DFT results

| Formula | Space group | Case | Method | Energy per atom referenced to the P3m1-ordered phase with 38% unlike pairs [meV per atom] |
|---|---|---|---|---|
| CdHgTe2 | P3m1 | P3m1 order with 25% unlike pairs | PET-MAD-S 1.6 (machine-learned potential) | -0.336 |
| trigonal ordered Mg0.375Zn0.625O | #156 | P3m1 site ordering, fraction of unlike pairs = 12% | rigid-ion Morse (force field) | 0.247 |
| trigonal ordered Mg0.5Zn0.5O | #156 | P3m1 site ordering, fraction of unlike pairs = 50% | SevenNet-0 (machine-learned potential) | -1.710 |